Computed values

CaPtAl(100) surface [Pnma, #62], 3.5 Å thick film
functional: r²SCAN
surface energy per unit area: 1.22 J m-2

BaLa3 [R-3m], (10-10) surface, 10.8 Å film
functional: PET-OMAD-S (machine-learned potential)
surface energy per unit area: 0.40 J m-2

Nb2Au3(110) surface [I4/mmm, #139], 8.1 Å thick film
functional: HSEsol
remark: doubtful: it includes the strain energy of another functional's geometry
surface energy per unit area: 1.93 J m-2

Pd6Ga8Al(0001) surface [R-3, #148], 10.3 Å thick film
functional: MACE-MPA-0 (machine-learned potential)
surface energy per unit area: 0.94 J m-2

WPt4Cu3(100) surface [I4/mmm, #139], 9.7 Å thick film
functional: PBEsol
surface energy per unit area: 2.41 J m-2

V3CrMn(001) surface [Cmcm, #63], 4.0 Å thick film
functional: r2SCAN+rVV10
surface energy per unit area: 3.47 J m-2

HfPt2(101) surface [I4/mmm, #139], 12.7 Å thick film
functional: r²SCAN
surface energy per unit area: 2.05 J m-2

MoPd3(11-20) surface [R-3m, #166], 4.1 Å thick film
functional: r²SCAN
surface energy per unit area: 1.96 J m-2

Ta3Ge2(100) surface [P4/mbm, #127], 13.6 Å thick film
functional: PBEsol
surface energy per unit area: 2.26 J m-2

MnCo2Ga3(110) surface [P4/mmm, #123], 3.9 Å thick film
functional: HSEsol
remark: doubtful: it includes the strain energy of another functional's geometry
surface energy per unit area: 0.99 J m-2

Au6CuIn2(001) surface [P42/mnm, #136], 8.0 Å thick film
functional: HISS
remark: doubtful: it includes the strain energy of another functional's geometry
surface energy per unit area: 1.07 J m-2

Au3Ag2In4 [P3m1], (11-20) surface, 9.0 Å film
functional: vdW-DF3-opt1
remark: doubtful: it includes the strain energy of another functional's geometry
surface energy per unit area: 0.81 J m-2

V3PtN [C2/m], (100) surface, 8.8 Å film
functional: HSE06
remark: doubtful: it includes the strain energy of another functional's geometry
surface energy per unit area: 2.72 J m-2

La4N2SSe2(010) surface [C2/m, #12], 8.0 Å thick film
functional: PET-OMat-S (machine-learned potential)
surface energy per unit area: 0.79 J m-2

InAl3Sb4(11-20) surface [R3m, #160], 4.4 Å thick film
functional: HSE06
surface energy per unit area: 0.46 J m-2

BaMnFeP2(100) surface [I-4m2, #119], 5.7 Å thick film
functional: r²SCAN
surface energy per unit area: 1.01 J m-2

Ca3Hf2TaN6(100) surface [C2/m, #12], 13.9 Å thick film
functional: HSE06
remark: doubtful: it includes the strain energy of another functional's geometry
surface energy per unit area: 1.08 J m-2

MgHgTe2(100) surface [Pmn21, #31], 11.5 Å thick film
functional: r²SCAN
surface energy per unit area: 0.27 J m-2

TaW2MoN4(11-20) surface [P-6m2, #187], 4.3 Å thick film
functional: PBEsol
surface energy per unit area: 2.84 J m-2

La2Cu2GeSn(11-20) surface [P-6m2, #187], 8.8 Å thick film
functional: vdW-DF3-opt1
remark: doubtful: it includes the strain energy of another functional's geometry
surface energy per unit area: 1.31 J m-2

Nb4W5 [I4/mmm], (100) surface, 14.4 Å film
functional: HSE06
remark: doubtful: it includes the strain energy of another functional's geometry
surface energy per unit area: 3.89 J m-2

NbWMo2C2(001) surface [P21, #4], 18.2 Å thick film
functional: HSE06
remark: doubtful: it includes the strain energy of another functional's geometry
surface energy per unit area: 3.48 J m-2

HfTaVC2 [R3m], (11-20) surface, 6.2 Å film
functional: r²SCAN
surface energy per unit area: 3.23 J m-2

Ba2Sr3Ca4(100) surface [C2/m, #12], 8.3 Å thick film
functional: HSE06
remark: doubtful: it includes the strain energy of another functional's geometry
surface energy per unit area: 0.43 J m-2